{"compound": "gaseous YCl3(py)", "system": "name: trichloro(pyridine)yttrium", "method": "binary-encounter-Bethe (BEB) theory on G0W0 levels//ωB97X-D3(BJ)", "remark": "not checked against measurements", "total electron-impact ionization cross section at 12 eV [Å²]": 0.837, "total electron-impact ionization cross section at 15 eV [Å²]": 4.73, "total electron-impact ionization cross section at 20 eV [Å²]": 10.9, "total electron-impact ionization cross section at 30 eV [Å²]": 19.4, "total electron-impact ionization cross section at 50 eV [Å²]": 26.2, "total electron-impact ionization cross section at 70 eV [Å²]": 27.4}
{"compound": "gaseous SiMe2(OMe)2", "system": "name: dimethoxydimethylsilane", "method": "binary-encounter-Bethe (BEB) theory on G0W0 levels//ωB97X-D3(BJ)", "remark": "not checked against measurements", "total electron-impact ionization cross section at 12 eV [Å²]": 0.316, "total electron-impact ionization cross section at 15 eV [Å²]": 1.83, "total electron-impact ionization cross section at 20 eV [Å²]": 5.96, "total electron-impact ionization cross section at 30 eV [Å²]": 12.2, "total electron-impact ionization cross section at 50 eV [Å²]": 17.5, "total electron-impact ionization cross section at 70 eV [Å²]": 18.8}